Q: What does r2SCAN give for a neutral Ga interstitial in La5Pd2Ga (Fmmm) (32-atom cell, from the pure elements)?
A: The formation energy is -0.34 eV.

Task: estimate the r2SCAN result for a neutral Hf vacancy in Hf2Co3Si4 (P21/c) (36-atom cell, from the pure elements).
Answer: formation energy 3.80 eV